rhombohedral ZnAs2Te (space group R3m) ((0001) biaxial strain, ε = -0.5%) was studied in rev-vdW-DF2, where its mean electron mass equals 0.19 m_e. SrAuAs (space group P-6m2) (-1.2% biaxial strain in the (0001) plane) was studied in HSE03+SOC, where its volume equals 24.6 Å³/atom. Within PET-OMat-S (machine-learned potential), trigonal InGeP (space group P3m1) is found to have an elastic constant C44 of 29.51 GPa, a Poisson's ratio (Hill average) of 0.251, a Vickers hardness (empirical estimate) of 5.074 GPa, a longitudinal speed of sound in a polycrystal of 4.632 km/s, a transverse speed of sound in a polycrystal of 2.672 km/s and an elastic Debye temperature of 299.4 K. monoclinic NiK4O4 (space group C2/m) (FM ordering) was studied in DFT-HSE06, where its largest spin moment on one atom equals 1.017 μB. CoNiV2Sb4 (space group P-31m) was studied in PET-OMat-S (machine-learned potential), where its energy of formation equals -0.06 eV/atom. cubic SiH4 (space group I-43m) was studied in rVV10, where its Poisson's ratio (Hill average) equals 0.325. Within r2SCANh, rhombohedral SrGeF6 (space group R-3m) is found to have a computed smallest direct gap of 7.835 eV. monoclinic BaSP2O8 (space group C2/m) was studied in DFT-r2SCAN (remark: doubtful), where its mean electron mass equals 1.02 m_e.